When chlorine on the phosphorus site (ClP) (next to 3 Mn and 6 Rh) in MnPRh in P-62m, No. 189 (site fraction 1/9) is calculated with DFT (PBEsol), the substitution energy is 3.77 eV.

We ran PBE0 on SbAsSSe2 in Cm and found that its onset of strong absorption (10 per μm) is 1.991 eV, its reflectance at 589 nm is 46.92 %, its refractive index at 589 nm is 5.254, its extinction coefficient at 589 nm is 0.695, its refractive index at 193 nm is 0.934 and its extinction coefficient at 193 nm is 2.246.